formula, symmetry, case, method, on-site spring constant k_min of germanium in the most compliant direction [eV/Å²], intermediate principal on-site spring constant k_mid of germanium [eV/Å²], on-site IFC of Ge (stiffest axis) [eV/Å²]
4H-SiC, P63mc, "Ge substitutional on C, 4H polytype, C(h) site, q = 0", r2SCAN, 27.2, 28.1, 28.1